Calculated properties

DFT (r2SCAN) predicts that a Ga atom (bonded to 5 O at 1.87 to 2.06 Å) in amorphous In-Ga-Zn oxide (In:Ga:Zn = 1:3:6) (defect-free, quenched sample 4) (remark: such values missed their lab check; a learned potential made the glass) has a ⁷¹Ga quadrupole coupling constant (C_Q) of 15.4 MHz and an EFG asymmetry parameter η of 0.27. r2SCAN with semicore states gives a Ga atom (bonded to 6 O at 1.90 to 2.13 Å) in amorphous In-Ga-Zn oxide (In:Ga:Zn = 2:2:1) (defect-free, quenched sample 8) (remark: such values missed their lab check; a learned potential made the glass) a ⁷¹Ga quadrupole coupling constant (C_Q) of -16.7 MHz. LAK on r2SCAN geometries predicts that a Ga atom (bonded to 4 O; 3.95 Å from the defect) at interstitial H (charge -1; as a hydroxyl; nearest metals Zn at 2.5 Å, Ga at 2.5 Å, In at 2.7 Å, In at 2.8 Å and Ga at 3.0 Å) in a-InGaZnO (In:Ga:Zn = 3:2:1) (remark: such values missed their lab check; a learned potential made the glass; metals trap two of the electrons, and in HSE06 such forms are almost never as stable as charge +1) has a ⁷¹Ga quadrupole coupling constant (C_Q) of -8.7 MHz. HSE06 on r2SCAN geometries gives a Ga atom (bonded to 4 O; 3.90 Å from the defect) at an O vacancy holding one H (charge -1; as H on metal; the missing O was bonded to 1 In and 2 Ga; nearest metals Ga at 1.6 Å, Ga at 1.8 Å, In at 2.3 Å, Zn at 3.2 Å and Zn at 3.2 Å) in low-density a-InGaZnO4 (ρ = 4.75 g/cm³) (remark: such values missed their lab check; a learned potential made the glass; metals trap two of the electrons, and in HSE06 such forms are almost never as stable as charge +1; the sign means little, as η is near 1) a ⁷¹Ga quadrupole coupling constant (C_Q) of 13.4 MHz. DFT (r2SCAN) predicts that a Ga atom (bonded to 5 O; 3.53 Å from the defect) at an O vacancy (charge +2; the missing O was bonded to 3 Ga; nearest metals Ga at 2.4 Å, Ga at 2.4 Å, Ga at 3.0 Å, Ga at 3.2 Å and Ga at 3.5 Å) in amorphous Ga2O3 (remark: such values missed their lab check; a learned potential made the glass; includes a lasting rearrangement of the glass) has a ⁷¹Ga quadrupole coupling constant (C_Q) of -21.0 MHz and an EFG asymmetry parameter η of 0.81. DFT (r2SCAN) gives a Ga atom (bonded to 4 O; 3.32 Å from the defect) at an O vacancy (charge 0; the missing O was bonded to 3 In and 1 Zn; nearest metals In at 1.8 Å, In at 2.0 Å, Zn at 2.1 Å, In at 2.6 Å and Ga at 3.3 Å) in a-InGaZnO (In:Ga:Zn = 2:1:1) (remark: such values missed their lab check; a learned potential made the glass; the sign means little, as η is near 1) a ⁷¹Ga quadrupole coupling constant (C_Q) of 10.3 MHz and an EFG asymmetry parameter η of 0.93. DFT (r2SCAN) gives a Ga atom (with a share of the trapped electrons; neighbours O at 1.82, 1.89 and 1.89 Å; nearest metal Ga at 2.52 Å; 1.57 Å from the defect) at an O vacancy (charge 0; the missing O was bonded to 2 Ga and 1 Zn; nearest metals Ga at 1.5 Å, Ga at 1.6 Å, Zn at 2.0 Å, Zn at 2.7 Å and Zn at 3.6 Å) in amorphous Ga-Zn oxide (Ga:Zn = 1:2) (remark: such values missed their lab check; a learned potential made the glass) a ⁷¹Ga quadrupole coupling constant (C_Q) of -13.3 MHz and an EFG asymmetry parameter η of 0.71. DFT (r2SCAN) gives a Ga atom (bonded to 4 O; 3.99 Å from the defect) at interstitial H (charge -1; as a hydroxyl; nearest metals Zn at 2.4 Å, Ga at 2.4 Å, Ga at 2.9 Å, Ga at 3.1 Å and Ga at 3.6 Å) in gallium zinc oxide (amorphous, 5 Ga per 1 Zn) (remark: such values missed their lab check; a learned potential made the glass; metals trap two of the electrons, and in HSE06 such forms are almost never as stable as charge +1; includes a lasting rearrangement of the glass) a ⁷¹Ga quadrupole coupling constant (C_Q) of -18.6 MHz and an EFG asymmetry parameter η of 0.82. DFT (r2SCAN) gives a Ga atom (bonded to 4 O; 3.73 Å from the defect) at interstitial H (charge +1; as a hydroxyl; nearest metals Zn at 2.4 Å, In at 2.4 Å, Zn at 2.5 Å, Zn at 2.7 Å and Zn at 2.7 Å) in a-InGaZnO (In:Ga:Zn = 1:3:2) (remark: such values missed their lab check; a learned potential made the glass) a ⁷¹Ga quadrupole coupling constant (C_Q) of 12.6 MHz and an EFG asymmetry parameter η of 0.86. DFT (r2SCAN) gives a Ga atom (bonded to 4 O; 3.96 Å from the defect) at an O vacancy holding one H (charge -1; as H on metal; the missing O was bonded to 1 Ga and 2 Zn; nearest metals Ga at 1.9 Å, Zn at 2.0 Å, Zn at 2.5 Å, Zn at 3.5 Å and Zn at 3.6 Å) in a-InGaZnO (In:Ga:Zn = 1:1:4) (remark: such values missed their lab check; a learned potential made the glass; metals trap two of the electrons, and in HSE06 such forms are almost never as stable as charge +1; includes a lasting rearrangement of the glass) a ⁷¹Ga quadrupole coupling constant (C_Q) of 14.9 MHz and an EFG asymmetry parameter η of 0.54. DFT (r2SCAN) predicts that a Ga atom (bonded to 4 O; to 5 O without the defect; 3.51 Å from the defect) at an O vacancy holding one H (charge +1; as H on metal; the missing O was bonded to 1 Ga and 3 Zn; nearest metals Zn at 1.7 Å, Zn at 1.8 Å, Zn at 2.6 Å, Ga at 3.2 Å and Ga at 3.2 Å) in gallium zinc oxide (amorphous, 1 Ga per 1 Zn) (remark: such values missed their lab check; a learned potential made the glass; includes a lasting rearrangement of the glass) has a ⁷¹Ga quadrupole coupling constant (C_Q) of -21.7 MHz and an EFG asymmetry parameter η of 0.57. LAK on r2SCAN geometries predicts that a Ga atom (bonded to 4 O at 1.82 to 1.89 Å) in a-InGaZnO (In:Ga:Zn = 1:2:1) (quenched, defect-free, sample ID 3) (remark: such values missed their lab check; a learned potential made the glass) has a ⁷¹Ga quadrupole coupling constant (C_Q) of 36.2 MHz. DFT (r2SCAN) gives a Ga atom (bonded to 4 O; 3.93 Å from the defect) at an O vacancy (charge +2; the missing O was bonded to 2 In, 1 Ga and 1 Zn; nearest metals Ga at 2.3 Å, In at 2.3 Å, In at 2.5 Å, Zn at 2.7 Å and In at 3.6 Å) in amorphous In-Ga-Zn oxide (In:Ga:Zn = 4:1:1) (remark: such values missed their lab check; a learned potential made the glass; includes a lasting rearrangement of the glass) a ⁷¹Ga quadrupole coupling constant (C_Q) of 27.1 MHz and an EFG asymmetry parameter η of 0.81.